Simulation summary

Calculations on Ti₄V₂O₁₁ [P1̄, triclinic] (transition: Curie) with HSE06 fit to orders yield a Curie-Weiss temperature from HSE06 energy mapping of -129 K.